Crystal & Method & Remark & log10 of the rate constant for desorption in s⁻¹ at 200 °C & log10 of the rate constant for desorption in s⁻¹ at 300 °C & log10 of the rate constant for desorption in s⁻¹ at 400 °C \\
\hline
NO on Mo(111) & detailed balance with unit sticking on RPBE//rev-vdW-DF2 & the same calculation in rev-vdW-DF2 missed its lab check on binding energies & -11.4 & -6.5 & -3.0 \\
MoO$_2$I$_2$ adsorbed on the Si-terminated Mo$_3$Si(110) surface & detailed balance with unit sticking on r2SCAN+rVV10//rev-vdW-DF2 & the same calculation in rev-vdW-DF2 missed its lab check on binding energies & -24.9 & -17.3 & -12.0 \\
CH$_3$CHCH$_2$ on Ru(10$\bar{1}$5) & detailed balance with unit sticking on rev-vdW-DF2 & this method missed its lab check on binding energies & -2.1 & 1.2 & 3.5 \\
SiCl4 adsorbed on Si-terminated HfSi(210) (axes b < c < a) & detailed balance with unit sticking on r2SCAN+rVV10//rev-vdW-DF2 & the same calculation in rev-vdW-DF2 missed its lab check on binding energies & 9.2 & 10.3 & 11.0 \\